DFT results

FrYS₂ (space group P6₃/mmc) | r2SCAN+rVV10 | hole mass (in the ab plane) 2.0 m_e | hole mass (along c) 0.56 m_e
Rb3LiNp2Se6 (space group C2/m) | r2SCAN+rVV10 | largest spin moment within a sphere 3.05 μB
La₂NiO₃F₂ (space group Cccm) | r2SCAN+U | electron density of states mass 5.0 m_e | effective density of conduction states at 300 K 2.8e+20 per cm³ | distance to the next conduction band of its spin 0.44 eV | hole mass 1.4 m_e | hole density of states mass 2.6 m_e | effective density of valence states at 300 K 1.1e+20 per cm³
Sr₂VN₃ (space group Cmcm) | DFT-r2SCAN | electron density of states mass 1.0 m_e | effective density of conduction states at 300 K 2.6e+19 per cm³ | distance to the next conduction band 0.85 eV | hole mass 2.3 m_e | hole density of states mass 8.1 m_e | effective density of valence states at 300 K 5.7e+20 per cm³
Mg4Pt2Au3 (space group C2/m) | DFT-r2SCAN | reflectance (450 nm) 56 % | reflectance (550 nm) 64 % | reflectance (633 nm) 72 % | reflectance (650 nm) 72 %
PdAgZn₂ (space group P2/m) | DFT-r2SCAN | reflectance (450 nm) 46 % | reflectance (550 nm) 74 % | reflectance (633 nm) 85 % | reflectance (650 nm) 87 %
UTeO₅ (space group Pbcm) | DFT-r2SCAN | r2SCAN gap without the coupling 2.30 eV
BSeCl (space group C2/m) | r2SCAN+rVV10 | energy above hull 58 meV/atom | cohesive energy 4.01 eV/atom | density 2.90 g/cm³